Relaxed structures from a DFT study of these cases:
- an As vacancy with added H near the interface of Al2O3 on As-terminated GaAs(001)
- an As vacancy near the interface of Al2O3 on As-terminated GaAs(001)

They can include metastable forms and reference structures, such as a clean host or a free molecule. Learned potentials proposed many of the starting structures, and made any amorphous part.

A periodic cell (Al56As55Ga48H5O78), relaxed in r2SCAN:
242
Lattice="11.3358 0 0 0 11.3358 0 -0.0883 -0.3394 31.3893" pbc="T T T"
As 9.641 3.473 0.055
As 3.654 3.532 0.269
As 1.145 6.539 0.268
As 7.559 7.309 0.302
As 0.886 0.399 0.381
H 0.078 5.484 0.507
As 10.339 10.019 0.55
As 4.875 10.148 0.743
As 6.584 0.587 0.921
Ga 8.599 5.286 1.398
Ga 11.185 2.519 1.622
Ga 5.404 2.682 1.749
Ga 2.726 5.277 1.692
Ga 0.062 8.073 1.81
Ga 5.926 8.178 1.877
Ga 2.779 11.021 1.883
Ga 8.6 10.94 2.08
As 7.101 3.972 3.002
As 4.267 6.738 3.048
As 9.87 6.68 3.12
As 1.343 3.85 3.154
As 1.471 9.485 3.249
As 4.153 1.167 3.28
As 9.966 1.161 3.295
As 7.174 9.535 3.454
Ga 5.682 5.326 4.494
Ga 8.443 2.575 4.574
Ga 11.302 5.297 4.558
Ga 2.903 8.074 4.614
Ga 0.038 10.972 4.63
Ga 2.746 2.546 4.679
Ga 8.588 8.043 4.716
Ga 5.637 11.04 4.659
As 7.088 1.118 6.024
As 4.266 3.947 5.995
As 9.888 3.926 6.029
As 1.434 6.682 5.997
As 7.071 6.674 6.04
As 4.253 9.559 6.035
As 1.414 1.052 6.075
As 9.98 9.545 6.054
Ga 5.663 2.522 7.431
Ga 11.306 2.478 7.435
Ga 2.853 5.318 7.447
Ga 0.067 8.127 7.439
Ga 5.696 8.153 7.43
Ga 8.523 10.992 7.417
Ga 8.49 5.299 7.482
Ga 2.847 10.973 7.476
As 1.42 3.881 8.839
As 4.282 6.745 8.85
As 9.938 6.743 8.842
As 7.113 9.574 8.842
As 4.281 1.08 8.855
As 9.923 1.057 8.867
As 7.084 3.878 8.896
As 1.447 9.536 8.885
Ga -0.003 5.301 10.242
Ga 2.838 2.474 10.268
Ga 8.508 2.454 10.304
Ga 5.69 5.34 10.278
Ga 2.897 8.148 10.292
Ga 8.54 8.165 10.269
Ga 0 10.947 10.273
Ga 5.72 11.012 10.267
As 1.447 6.697 11.638
As 1.433 1.022 11.66
As 4.263 3.923 11.67
As 9.891 3.933 11.683
As 7.135 6.741 11.692
As 4.315 9.599 11.682
As 9.912 9.568 11.732
As 7.161 1.005 11.756
Ga 11.281 2.428 12.99
Ga 5.73 2.517 13.028
Ga 0.024 8.088 13.032
Ga 2.8 5.288 13.105
Ga 5.803 8.244 13.077
Ga 2.89 10.994 13.112
Ga 8.535 5.371 13.187
Ga 8.533 10.911 13.308
As 1.399 3.728 14.424
As 4.285 6.861 14.405
As 1.426 9.506 14.427
As 4.352 1.14 14.452
As 9.99 1.118 14.57
As 7.104 3.872 14.587
As 10.041 6.749 14.567
As 7.158 9.388 14.758
Ga 5.248 5.038 15.619
Ga 2.859 2.429 15.93
Ga 11.266 5.029 15.86
Ga 2.862 8.204 15.912
Ga 0.182 10.999 15.897
Ga 5.732 11.059 15.9
Ga 8.534 2.455 16.108
Ga 8.81 8.019 16.343
As 1.964 6.072 16.962
As 9.669 10.159 17.132
As 3.754 10.191 17.175
As 1.937 0.61 17.365
As 3.755 4.347 17.371
As 7.057 1.015 17.526
As 9.887 3.891 17.543
H 5.956 2.093 17.685
Al 8.854 6.075 18.007
H 1.559 6.311 18.401
H 7.136 6.14 18.577
Al 10.032 9.852 19.424
Al 4.209 10.288 19.566
O 9.51 6.193 19.674
O 10.945 8.316 19.958
O 5.283 0.354 20.067
O 8.372 10.13 20.1
Al 7.048 6.241 20.226
O 2.323 7.521 20.243
O 4.987 8.915 20.238
O 2.509 10.425 20.158
Al 7.226 0.149 20.263
O 2.661 2.032 20.288
Al 1.421 0.616 20.426
Al 1.236 9.096 20.396
O 0.02 10.676 20.434
O 8.173 1.694 20.517
O 5.396 3.233 20.469
Al 4.371 1.787 20.607
O 0.192 2.009 20.556
O 0.294 4.73 20.566
O 5.247 6.142 20.552
O 7.798 4.69 20.732
Al 4.111 7.539 20.692
O 2.793 4.703 20.778
Al 1.545 5.977 20.784
Al 7.134 3.106 20.943
Al 1.449 3.327 20.911
Al 9.783 4.831 20.869
O 7.811 7.65 20.925
Al 9.661 7.496 20.996
Al 9.922 1.702 21.249
Al 4.509 4.654 21.204
Al 7.828 9.241 21.811
O 9.611 3.31 22.005
O 9.607 8.985 22.133
O 7.189 10.95 22.095
O 9.843 6.099 22.164
O 1.078 9.088 22.165
O 1.681 0.645 22.295
O 4.34 1.626 22.375
O 3.81 7.628 22.448
Al 10.946 10.2 22.365
O 10.102 0.467 22.48
O 1.34 6.405 22.508
O 6.943 2.802 22.685
O 1.42 3.478 22.855
O 4.777 4.463 22.897
Al 3.299 0.35 23.039
Al 2.122 7.949 22.99
O 3.955 10.162 23.065
O 6.676 8.571 23.169
Al 4.927 8.8 23.223
Al 8.538 3.065 23.42
Al 5.388 2.497 23.516
Al 1.303 1.845 23.578
Al 7.505 0.229 23.74
Al 1.298 5.093 23.691
Al 9.547 5.948 23.878
O 11.214 10.393 24.171
O 8.616 1.563 24.262
O 8.489 4.531 24.343
O 5.981 0.87 24.392
O 8.745 7.397 24.427
O 2.692 1.147 24.508
Al 10.029 0.436 24.554
O -0.07 1.853 24.623
Al 4.581 5.026 24.61
O 11.095 5.381 24.648
O 2.744 5.577 24.606
O 8.656 10.431 24.561
O 2.047 8.476 24.668
Al 6.717 7.672 24.803
O 4.929 8.239 24.918
O 4.926 3.284 24.988
O 6.273 5.927 25.007
Al 9.101 8.892 25.318
Al 0.77 9.535 25.369
Al 7.498 4.903 25.827
Al 3.491 8.98 25.773
Al 5.594 0.323 26.035
O 4.216 10.577 25.998
Al 2.828 0.546 26.199
O 7.563 8.514 26.248
O 10.717 8.761 26.261
Al -0.03 2.006 26.405
Al 2.726 6.024 26.384
O 1.856 10.375 26.398
O 10.291 0.536 26.514
O 4.149 5.035 26.502
Al 10.818 5.129 26.47
O 8.991 5.629 26.605
O 1.696 1.891 26.832
Al 4.726 3.377 26.753
O 4.452 1.499 26.859
O 6.982 0.027 26.956
O 10.606 3.485 26.984
O 6.563 3.84 26.961
O 1.125 5.616 26.969
O 3.168 7.679 26.956
Al 7.705 8.412 27.976
Al 11.117 8.696 28.08
Al 10.324 0.323 28.282
O 3.766 3.155 28.434
Al 8.834 5.668 28.387
O 7.419 6.745 28.482
Al 1.71 2.364 28.58
O 9.406 8.608 28.598
Al 6.943 0.138 28.67
O 11.195 1.781 28.739
Al 6.821 3.576 28.734
O 10.545 5.529 28.693
O 1.039 7.632 28.67
Al 2.961 7.715 28.749
O 0.186 10.346 28.667
Al 4.441 1.397 28.76
O 8.488 4.032 28.886
Al 1.042 5.749 28.9
O 5.143 -0.232 29.026
O 6.242 1.935 28.993
O 8.803 0.013 29.129
O 2.654 0.894 29.074
Al 10.536 3.554 29.072
O 2.909 5.904 29.067
O 1.063 3.906 29.154
O 7.109 9.528 29.232
O 4.843 7.79 29.291
O 5.668 4.866 29.395
O 2.946 9.431 29.375
Al 1.748 10.743 29.549
Al 3.909 4.501 29.631
Al 6.112 6.575 29.736
Al 4.76 9.544 29.742
Al 8.806 9.716 29.954
H 6.883 0.406 30.856

A periodic cell (Al56As55Ga48H5O78), relaxed in r2SCAN:
242
Lattice="11.3358 0 0 0 11.3358 0 -0.0883 -0.3394 31.3893" pbc="T T T"
As 9.639 3.456 0.05
As 3.659 3.521 0.257
As 1.155 6.531 0.269
As 7.556 7.291 0.299
As 0.892 0.389 0.377
H 0.088 5.474 0.499
As 10.343 10.009 0.551
As 4.873 10.133 0.747
As 6.584 0.572 0.921
Ga 8.599 5.271 1.393
Ga 11.188 2.504 1.614
Ga 5.405 2.669 1.744
Ga 2.731 5.261 1.69
Ga 0.063 8.063 1.809
Ga 5.928 8.163 1.877
Ga 2.779 11.01 1.884
Ga 8.603 10.927 2.08
As 7.102 3.959 3
As 4.269 6.724 3.048
As 1.345 3.836 3.15
As 9.872 6.667 3.115
As 1.472 9.473 3.249
As 9.968 1.149 3.293
As 4.154 1.157 3.279
As 7.176 9.522 3.453
Ga 5.685 5.313 4.494
Ga 8.445 2.562 4.572
Ga 11.305 5.285 4.554
Ga 2.905 8.061 4.613
Ga 0.039 10.961 4.629
Ga 2.747 2.535 4.679
Ga 8.591 8.03 4.714
Ga 5.639 11.028 4.658
As 7.09 1.106 6.023
As 4.268 3.935 5.995
As 9.891 3.914 6.027
As 1.435 6.67 5.996
As 7.074 6.662 6.039
As 4.255 9.547 6.034
As 1.416 1.04 6.074
As 9.982 9.533 6.053
Ga 5.665 2.51 7.43
Ga 11.308 2.467 7.435
Ga 2.856 5.307 7.447
Ga 0.069 8.115 7.438
Ga 5.699 8.142 7.43
Ga 8.525 10.98 7.417
Ga 8.493 5.288 7.481
Ga 2.849 10.962 7.476
As 1.422 3.871 8.839
As 4.285 6.734 8.849
As 9.941 6.732 8.842
As 7.116 9.562 8.842
As 9.926 1.046 8.867
As 4.283 1.069 8.855
As 7.086 3.867 8.895
As 1.449 9.524 8.884
Ga 0 5.291 10.243
Ga 8.511 2.443 10.304
Ga 2.841 2.463 10.269
Ga 5.693 5.33 10.278
Ga 2.9 8.138 10.292
Ga 8.543 8.154 10.271
Ga 0.003 10.936 10.273
Ga 5.723 11.001 10.267
As 1.45 6.688 11.638
As 1.435 1.011 11.661
As 4.266 3.913 11.671
As 9.893 3.923 11.683
As 7.137 6.731 11.694
As 4.316 9.589 11.682
As 9.915 9.558 11.734
As 7.163 0.995 11.756
Ga 11.283 2.418 12.989
Ga 5.734 2.507 13.029
Ga 0.028 8.08 13.034
Ga 2.804 5.28 13.105
Ga 5.805 8.235 13.079
Ga 2.893 10.984 13.114
Ga 8.539 5.362 13.189
Ga 8.535 10.902 13.309
As 1.403 3.719 14.421
As 4.287 6.853 14.409
As 1.43 9.496 14.433
As 4.356 1.129 14.453
As 9.992 1.109 14.57
As 7.108 3.863 14.588
As 10.045 6.741 14.568
As 7.16 9.38 14.761
Ga 5.252 5.028 15.619
Ga 2.862 2.421 15.928
Ga 11.273 5.019 15.858
Ga 2.865 8.195 15.92
Ga 0.183 10.992 15.899
Ga 5.734 11.051 15.907
Ga 8.54 2.447 16.11
Ga 8.815 8.01 16.347
As 1.97 6.059 16.965
As 9.665 10.156 17.13
As 3.754 10.189 17.186
As 1.937 0.609 17.366
As 3.761 4.333 17.37
As 7.058 1.013 17.531
As 9.897 3.88 17.543
H 5.959 2.093 17.686
Al 8.858 6.062 18.006
H 1.562 6.292 18.404
H 7.145 6.111 18.562
Al 10.023 9.863 19.424
Al 4.201 10.322 19.578
O 9.509 6.185 19.674
O 10.935 8.325 19.955
O 5.271 0.39 20.081
O 8.363 10.155 20.098
Al 7.032 6.249 20.208
O 2.306 7.538 20.232
O 2.501 10.444 20.174
Al 7.212 0.172 20.264
O 2.647 2.041 20.314
O 4.983 8.957 20.263
Al 1.405 0.629 20.437
Al 1.226 9.108 20.399
O 0.011 10.685 20.435
O 8.144 1.719 20.541
O 5.371 3.265 20.509
O 5.224 6.179 20.48
Al 4.357 1.817 20.637
O 0.176 2.021 20.57
O 0.276 4.741 20.587
Al 4.096 7.57 20.671
O 2.772 4.715 20.763
O 7.777 4.706 20.753
Al 1.532 5.993 20.788
Al 1.437 3.343 20.922
Al 9.767 4.835 20.88
O 7.806 7.662 20.889
Al 7.103 3.129 20.983
Al 9.653 7.497 20.987
Al 4.49 4.715 21.205
Al 9.904 1.711 21.26
Al 7.824 9.247 21.784
O 9.587 3.315 22.022
O 9.597 8.989 22.124
O 7.181 10.952 22.1
O 9.829 6.108 22.166
O 1.069 9.098 22.169
O 1.658 0.65 22.308
O 4.333 1.62 22.406
O 3.793 7.664 22.426
Al 10.933 10.206 22.371
O 10.08 0.469 22.483
O 1.338 6.422 22.516
O 6.91 2.802 22.728
O 1.418 3.487 22.868
O 4.755 4.716 22.879
Al 3.268 0.335 23.039
Al 2.119 7.968 22.999
O 6.696 8.565 23.148
O 3.989 10.18 23.092
Al 4.947 8.801 23.189
Al 8.525 3.055 23.441
Al 1.298 1.856 23.596
Al 5.433 2.32 23.595
Al 1.302 5.105 23.698
Al 7.53 0.179 23.752
Al 9.546 5.939 23.877
O 11.211 10.399 24.172
O 8.6 1.546 24.274
O 5.994 0.781 24.433
O 8.497 4.522 24.36
O 8.746 7.389 24.427
O 2.685 1.136 24.516
Al 10.032 0.436 24.578
O 11.257 1.858 24.639
Al 4.587 5.051 24.591
O 11.091 5.381 24.648
O 2.721 5.6 24.634
O 8.673 10.411 24.578
O 2.071 8.533 24.677
Al 6.753 7.653 24.781
O 4.912 3.28 24.929
O 4.964 8.217 24.884
O 6.293 5.928 25.037
Al 9.115 8.873 25.332
Al 0.775 9.57 25.388
Al 3.55 8.903 25.744
Al 7.506 4.899 25.842
O 4.159 10.528 26.038
Al 5.567 0.239 26.075
Al 2.792 0.55 26.215
O 7.569 8.502 26.246
O 10.726 8.752 26.262
Al -0.035 2.009 26.428
Al 2.72 5.985 26.411
O 10.27 0.543 26.522
O 4.154 5.007 26.487
Al 10.81 5.123 26.464
O 1.738 10.479 26.458
O 8.997 5.634 26.619
Al 4.729 3.35 26.713
O 4.454 1.475 26.842
O 1.702 1.946 26.822
O 6.56 3.805 26.939
O 3.175 7.653 26.949
O 6.966 -0.041 26.977
O 10.588 3.488 26.997
O 1.109 5.603 26.984
Al 7.699 8.408 27.975
Al 11.114 8.689 28.081
Al 10.317 0.317 28.288
O 3.766 3.139 28.419
Al 8.833 5.668 28.403
O 7.411 6.741 28.481
Al 1.723 2.373 28.574
O 9.401 8.594 28.596
Al 6.939 0.116 28.689
O 11.201 1.775 28.723
Al 6.812 3.564 28.718
O 10.536 5.523 28.733
O 1.04 7.627 28.668
Al 2.956 7.707 28.744
O 0.158 10.333 28.696
Al 4.439 1.388 28.755
O 8.473 4.03 28.884
Al 1.032 5.744 28.912
O 5.134 -0.243 29.034
O 6.24 1.92 28.983
O 2.907 5.89 29.042
O 8.798 0.004 29.138
O 2.649 0.886 29.052
Al 10.536 3.551 29.074
O 1.062 3.901 29.166
O 7.108 9.514 29.245
O 4.833 7.781 29.291
O 5.663 4.857 29.377
O 2.937 9.424 29.369
Al 1.74 10.738 29.531
Al 3.908 4.488 29.612
Al 6.106 6.565 29.732
Al 4.746 9.534 29.749
Al 8.81 9.701 29.956
H 6.88 0.397 30.855

A periodic cell (Al56As55Ga48H5O78, charge +1, net moment 1 μB), relaxed in r2SCAN:
242
Lattice="11.3358 0 0 0 11.3358 0 -0.0883 -0.3394 31.3893" pbc="T T T"
As 10.143 4.013 0.207
As 3.609 3.548 0.282
As 1.236 6.643 0.276
As 7.522 7.342 0.324
As 0.867 0.404 0.384
H 11.251 5.157 0.367
As 10.315 10.028 0.564
As 4.84 10.154 0.75
As 6.546 0.584 0.926
Ga 8.509 5.424 1.56
Ga 11.301 2.482 1.721
Ga 5.356 2.683 1.743
Ga 2.729 5.315 1.704
Ga 0.065 8.093 1.813
Ga 5.894 8.209 1.902
Ga 2.761 11.038 1.899
Ga 8.571 10.942 2.081
As 7.066 3.969 3.007
As 4.254 6.768 3.071
As 1.377 3.892 3.204
As 9.884 6.738 3.175
As 4.139 1.183 3.296
As 9.926 1.188 3.284
As 1.457 9.508 3.263
As 7.157 9.559 3.471
Ga 5.674 5.366 4.51
Ga 8.436 2.613 4.594
Ga 11.301 5.321 4.595
Ga 2.894 8.108 4.632
Ga 0.032 11.012 4.628
Ga 2.77 2.577 4.717
Ga 5.631 11.071 4.673
Ga 8.584 8.102 4.752
As 7.082 1.153 6.028
As 4.278 3.985 6.013
As 9.879 3.957 6.04
As 1.43 6.718 6.008
As 7.07 6.711 6.043
As 4.245 9.594 6.04
As 1.404 1.09 6.075
As 9.978 9.603 6.066
Ga 11.304 2.514 7.445
Ga 5.667 2.559 7.444
Ga 0.063 8.17 7.444
Ga 5.69 8.19 7.434
Ga 8.518 11.04 7.432
Ga 8.485 5.342 7.489
Ga 2.851 5.356 7.459
Ga 2.839 11.012 7.478
As 4.274 1.12 8.849
As 1.416 3.921 8.839
As 4.277 6.787 8.848
As 9.938 6.784 8.836
As 7.107 9.614 8.836
As 9.919 1.103 8.87
As 7.082 3.925 8.892
As 1.443 9.578 8.878
Ga -0.003 5.346 10.243
Ga 2.838 2.517 10.268
Ga 8.509 2.513 10.296
Ga 5.682 5.38 10.273
Ga 2.891 8.194 10.286
Ga 8.538 8.207 10.257
Ga 0.003 10.995 10.266
Ga 5.712 11.053 10.26
As 1.432 1.068 11.649
As 1.453 6.74 11.631
As 7.146 1.077 11.724
As 4.258 3.971 11.662
As 9.889 3.982 11.678
As 7.132 6.782 11.673
As 4.302 9.646 11.669
As 9.912 9.611 11.704
Ga 11.288 2.481 12.979
Ga 5.722 2.574 13.028
Ga 0.035 8.146 13.006
Ga 5.776 8.265 13.041
Ga 2.811 5.339 13.109
Ga 2.885 11.042 13.108
Ga 8.509 5.404 13.175
Ga 8.54 11.003 13.231
As 4.333 1.2 14.439
As 1.394 3.788 14.409
As 4.304 6.894 14.418
As 1.429 9.544 14.417
As 9.996 1.154 14.533
As 10.059 6.772 14.523
As 7.101 3.915 14.589
As 7.113 9.525 14.645
Ga 5.272 5.087 15.676
Ga 2.845 2.487 15.927
Ga 11.272 5.077 15.871
Ga 2.869 8.245 15.902
Ga 0.197 11.055 15.876
Ga 5.715 11.146 15.899
Ga 8.873 8.326 16.001
Ga 8.544 2.474 16.077
As 1.958 6.125 16.953
H 8.378 7.18 17.118
As 9.678 10.262 17.146
As 3.76 10.226 17.162
As 1.943 0.648 17.35
As 3.732 4.387 17.381
As 7.056 1.072 17.512
As 9.935 3.865 17.489
H 5.958 2.155 17.658
Al 8.597 5.79 18.203
H 1.544 6.379 18.381
Al 10.018 9.829 19.434
Al 4.201 10.269 19.564
O 9.625 6.11 19.668
O 10.93 8.306 19.929
O 5.288 0.329 20.068
Al 7.011 6.207 20.085
O 8.353 10.111 20.082
O 2.492 10.393 20.14
O 2.303 7.482 20.247
Al 7.218 0.126 20.301
O 2.662 1.989 20.295
O 4.961 8.895 20.25
Al 1.416 0.579 20.446
Al 1.223 9.058 20.389
O 0.005 10.654 20.441
O 8.174 1.667 20.534
O 5.399 3.206 20.477
O 5.216 6.115 20.545
Al 4.375 1.761 20.613
O 0.195 1.969 20.577
O 0.306 4.673 20.606
Al 4.095 7.505 20.686
O 2.794 4.663 20.794
O 7.821 4.675 20.797
Al 1.542 5.933 20.804
Al 1.459 3.287 20.924
Al 9.792 4.796 20.911
O 7.817 7.593 20.893
Al 7.14 3.097 20.95
Al 9.652 7.436 20.955
Al 4.513 4.628 21.209
Al 9.924 1.665 21.266
Al 7.823 9.176 21.782
O 9.63 3.266 22.038
O 9.599 8.942 22.11
O 7.183 10.898 22.102
O 9.867 6.082 22.176
O 1.071 9.056 22.161
O 1.688 0.601 22.309
O 4.337 1.59 22.38
O 3.802 7.599 22.449
Al 10.929 10.151 22.363
O 10.092 0.424 22.496
O 1.348 6.379 22.526
O 6.939 2.757 22.691
O 1.435 3.441 22.876
O 4.769 4.413 22.907
Al 2.121 7.932 22.995
Al 3.307 0.313 23.053
O 3.96 10.124 23.097
O 6.685 8.517 23.152
Al 4.94 8.76 23.199
Al 8.53 3.024 23.424
Al 5.38 2.474 23.511
Al 1.308 1.808 23.579
Al 7.486 0.186 23.745
Al 1.304 5.058 23.691
Al 9.541 5.914 23.867
O 11.191 10.338 24.174
O 8.599 1.523 24.272
O 5.957 0.821 24.397
O 8.492 4.493 24.351
O 8.738 7.354 24.441
Al 10.014 0.394 24.528
O 2.69 1.115 24.522
O 11.259 1.808 24.613
Al 4.583 4.989 24.61
O 11.09 5.346 24.645
O 2.747 5.544 24.617
O 8.641 10.393 24.57
O 2.061 8.475 24.681
Al 6.741 7.625 24.784
O 4.956 8.196 24.904
O 4.945 3.252 25
O 6.269 5.886 25.009
Al 9.102 8.859 25.319
Al 0.768 9.519 25.383
Al 3.536 8.903 25.749
Al 7.491 4.862 25.818
Al 5.561 0.269 26.031
O 4.168 10.527 26.027
Al 2.793 0.513 26.21
O 7.565 8.469 26.256
O 10.712 8.726 26.271
Al -0.039 1.971 26.378
Al 10.808 5.107 26.442
Al 2.725 5.984 26.387
O 1.76 10.414 26.448
O 10.268 0.525 26.53
O 4.144 4.994 26.519
O 8.978 5.577 26.62
O 1.675 1.883 26.846
Al 4.725 3.337 26.755
O 4.436 1.461 26.867
O 6.948 -0.023 26.957
O 10.608 3.459 26.984
O 6.57 3.811 26.977
O 1.112 5.593 26.963
O 3.17 7.642 26.96
Al 7.705 8.375 27.979
Al 11.108 8.68 28.079
Al 10.304 0.311 28.29
O 3.764 3.122 28.449
Al 8.821 5.618 28.395
O 7.424 6.709 28.515
Al 1.705 2.345 28.586
O 9.4 8.588 28.611
Al 6.925 0.096 28.666
Al 6.822 3.54 28.735
O 10.533 5.499 28.695
O 1.026 7.606 28.67
O 0.153 10.327 28.703
Al 4.431 1.365 28.757
O 11.155 1.772 28.79
Al 2.946 7.69 28.753
O 8.511 3.962 28.931
Al 1.032 5.726 28.87
O 5.129 -0.26 29.042
O 6.239 1.903 29.007
Al 10.538 3.539 28.958
O 8.781 0.007 29.149
O 2.639 0.875 29.088
O 1.052 3.889 29.138
O 2.894 5.875 29.068
O 7.103 9.497 29.235
O 4.829 7.763 29.308
O 5.674 4.833 29.416
O 2.927 9.408 29.381
Al 1.732 10.723 29.537
Al 3.906 4.478 29.627
Al 6.1 6.55 29.748
Al 4.737 9.518 29.749
Al 8.798 9.699 29.951
H 6.841 0.393 30.859

A periodic cell (Al56As55Ga48H5O78, charge +1, net moment 1 μB), relaxed in r2SCAN:
242
Lattice="11.3358 0 0 0 11.3358 0 -0.0883 -0.3394 31.3893" pbc="T T T"
As 10.147 3.998 0.2
As 3.62 3.541 0.274
As 1.238 6.626 0.277
As 7.525 7.325 0.324
As 0.87 0.389 0.387
H 11.255 5.144 0.367
As 10.32 10.011 0.559
As 4.848 10.141 0.746
As 6.552 0.571 0.931
Ga 8.508 5.402 1.559
Ga 11.3 2.466 1.724
Ga 5.358 2.667 1.749
Ga 2.73 5.295 1.708
Ga 0.067 8.068 1.819
Ga 5.895 8.188 1.903
Ga 2.766 11.015 1.902
Ga 8.574 10.92 2.087
As 7.07 3.946 3.015
As 4.257 6.744 3.077
As 1.381 3.867 3.21
As 9.885 6.712 3.18
As 4.142 1.159 3.301
As 9.931 1.164 3.291
As 1.459 9.484 3.267
As 7.159 9.532 3.475
Ga 5.675 5.338 4.52
Ga 8.437 2.583 4.606
Ga 11.301 5.292 4.605
Ga 2.894 8.079 4.642
Ga 0.034 10.983 4.639
Ga 2.77 2.546 4.728
Ga 5.632 11.042 4.684
Ga 8.582 8.071 4.763
As 7.084 1.12 6.042
As 4.281 3.952 6.025
As 1.432 6.686 6.02
As 1.407 1.056 6.089
As 9.882 3.924 6.055
As 7.072 6.676 6.058
As 4.247 9.561 6.054
As 9.981 9.569 6.077
Ga 8.519 11.001 7.448
Ga 5.668 2.523 7.463
Ga 11.304 2.475 7.463
Ga 2.853 5.319 7.473
Ga 8.485 5.301 7.51
Ga 0.062 8.133 7.462
Ga 5.691 8.153 7.452
Ga 2.839 10.973 7.497
As 4.277 1.079 8.868
As 9.921 1.059 8.891
As 1.419 3.881 8.854
As 7.085 3.878 8.919
As 4.281 6.745 8.868
As 9.936 6.747 8.856
As 1.444 9.536 8.902
As 7.109 9.573 8.855
Ga 2.836 2.472 10.286
Ga 8.508 2.455 10.33
Ga -0.005 5.302 10.258
Ga 5.686 5.338 10.3
Ga 2.895 8.147 10.311
Ga 8.535 8.164 10.287
Ga -0.003 10.945 10.294
Ga 5.715 11.01 10.284
As 1.447 6.693 11.649
As 1.432 1.02 11.673
As 4.259 3.92 11.684
As 9.891 3.934 11.697
As 7.133 6.738 11.706
As 4.312 9.597 11.694
As 9.909 9.565 11.744
As 7.157 1.003 11.768
Ga 11.28 2.426 13.002
Ga 5.727 2.514 13.043
Ga 0.021 8.083 13.042
Ga 2.796 5.284 13.12
Ga 5.798 8.239 13.088
Ga 2.888 10.991 13.126
Ga 8.533 5.369 13.204
Ga 8.529 10.908 13.32
As 1.398 3.721 14.436
As 4.282 6.854 14.413
As 1.425 9.498 14.433
As 4.349 1.136 14.463
As 9.989 1.114 14.575
As 7.103 3.867 14.597
As 10.041 6.744 14.575
As 7.154 9.383 14.762
Ga 5.247 5.032 15.628
Ga 2.857 2.423 15.944
Ga 11.265 5.022 15.87
Ga 2.858 8.195 15.918
Ga 0.18 10.99 15.9
Ga 5.728 11.051 15.906
Ga 8.534 2.445 16.115
Ga 8.802 8.017 16.342
As 1.961 6.064 16.969
As 9.661 10.158 17.126
As 3.753 10.178 17.177
As 1.934 0.597 17.37
As 3.754 4.342 17.38
As 7.055 1.005 17.528
As 9.878 3.886 17.549
H 5.955 2.083 17.69
Al 8.838 6.071 17.992
H 1.552 6.304 18.407
H 7.124 6.129 18.566
Al 10.031 9.845 19.414
Al 4.21 10.277 19.565
O 9.498 6.192 19.657
O 10.946 8.309 19.95
O 5.281 0.345 20.059
O 8.371 10.119 20.094
Al 7.224 0.139 20.247
Al 7.048 6.231 20.215
O 2.327 7.52 20.237
O 2.511 10.417 20.156
O 2.659 2.027 20.276
O 4.989 8.914 20.259
Al 1.42 0.609 20.407
Al 1.238 9.089 20.388
O 0.017 10.669 20.427
O 8.174 1.683 20.508
O 0.191 2 20.545
O 5.392 3.222 20.457
O 0.291 4.725 20.548
O 5.246 6.133 20.547
Al 4.368 1.777 20.594
O 7.796 4.678 20.717
Al 4.113 7.529 20.689
O 2.789 4.698 20.765
Al 9.779 4.822 20.841
Al 1.542 5.974 20.763
Al 7.131 3.095 20.924
Al 1.446 3.322 20.889
O 7.804 7.641 20.92
Al 9.655 7.49 20.979
Al 9.921 1.692 21.235
Al 4.505 4.642 21.188
Al 7.824 9.232 21.799
O 9.611 3.302 21.991
O 9.84 6.09 22.14
O 9.603 8.975 22.127
O 7.182 10.94 22.085
O 1.077 9.082 22.158
O 1.679 0.634 22.282
Al 10.944 10.189 22.349
O 4.337 1.609 22.364
O 3.811 7.612 22.447
O 10.1 0.459 22.474
O 1.337 6.4 22.49
O 6.938 2.792 22.669
O 1.418 3.471 22.837
O 4.766 4.44 22.885
Al 3.294 0.337 23.027
Al 2.122 7.943 22.978
O 3.928 10.141 23.099
O 6.675 8.564 23.169
Al 4.924 8.79 23.216
Al 8.533 3.055 23.398
Al 5.382 2.492 23.497
Al 1.303 1.839 23.554
Al 7.496 0.221 23.727
Al 1.297 5.084 23.661
Al 9.537 5.94 23.845
O 8.61 1.557 24.249
O 11.205 10.379 24.16
O 8.485 4.522 24.326
O 5.973 0.86 24.384
O 8.741 7.379 24.426
Al 10.022 0.426 24.518
O 2.686 1.143 24.499
O 11.264 1.844 24.601
Al 4.575 5.013 24.59
O 11.087 5.37 24.619
O 2.74 5.563 24.589
O 8.647 10.424 24.554
O 2.039 8.45 24.666
Al 6.71 7.663 24.797
O 4.927 8.229 24.916
O 4.945 3.279 24.981
O 6.263 5.916 24.996
Al 9.096 8.883 25.304
Al 0.764 9.518 25.352
Al 7.489 4.889 25.801
Al 3.487 8.97 25.761
Al 5.59 0.313 26.024
O 4.209 10.569 26.008
Al 2.82 0.527 26.181
O 7.564 8.494 26.25
O 10.711 8.751 26.255
Al -0.027 1.991 26.369
Al 10.811 5.127 26.421
Al 2.719 6.023 26.356
O 1.845 10.361 26.387
O 10.286 0.539 26.51
O 4.132 5.02 26.496
O 8.981 5.593 26.605
Al 4.723 3.369 26.74
O 1.686 1.868 26.835
O 4.452 1.495 26.857
O 1.112 5.621 26.943
O 6.975 0.02 26.952
O 10.62 3.48 26.965
O 6.567 3.839 26.962
O 3.163 7.67 26.954
Al 7.714 8.393 27.975
Al 11.117 8.697 28.065
Al 10.317 0.328 28.273
O 3.752 3.141 28.438
Al 8.827 5.63 28.382
O 7.432 6.726 28.507
Al 1.729 2.362 28.571
O 9.411 8.609 28.599
Al 6.937 0.117 28.663
Al 4.44 1.383 28.749
Al 6.824 3.559 28.721
O 10.538 5.512 28.685
O 1.028 7.622 28.666
Al 2.953 7.704 28.745
O 0.179 10.349 28.667
O 11.166 1.789 28.765
Al 10.549 3.554 28.945
O 8.515 3.974 28.913
Al 1.037 5.743 28.858
O 5.14 -0.245 29.03
O 6.242 1.924 29.002
O 8.798 0.026 29.141
O 2.651 0.888 29.083
O 1.061 3.904 29.117
O 2.898 5.893 29.067
O 7.117 9.518 29.228
O 4.84 7.78 29.294
O 5.672 4.847 29.399
O 2.935 9.423 29.373
Al 1.742 10.738 29.541
Al 3.905 4.493 29.625
Al 6.104 6.562 29.74
Al 4.744 9.533 29.741
Al 8.812 9.719 29.943
H 6.849 0.381 30.862
